DFT results

- monoclinic HfO2 (P21/c), S on O's site next to Ti on Hf's site, charge -1, spin 1/2, on the O site with 3 Hf at a mean 2.08 Å, about C1 symmetry, nucleus: Ti with 5 O at 1.91 to 2.20 Å and 1 S at 2.31 Å, part of the defect and with the most spin: PBEsol on HSE06 geometries spin-up minus spin-down electron count in the atom's Voronoi cell 0.806 electrons
- Ta-doped MgZnO₂ (Pmc2₁), 6.25% Ta_Mg, 1.3×10²¹ cm⁻³, ordered alloy, periodic array of neutral dopants, at the undoped r2SCAN lattice, site symmetry 1, no spin-orbit coupling: HSE06 on r²SCAN geometries (remark: not checked against measurements; another form is close in energy, and other methods may prefer it) shift with doping of the lowest-lying state of the split conduction band minimum (CBM) -1.428 eV, spectral weight (split conduction band edge, lowest level) 35 %, change in energy on doping of the second-lowest level arising from the conduction band edge splitting 0.309 eV, spectral weight of the second-lowest sublevel of the split CBM 59 %